Computed values

## CsCl-type CoSi (Pm-3m), Zn substituting for Si, 1 in 16
r²SCAN results
remark: doubtful
energy of substitution: -0.63 eV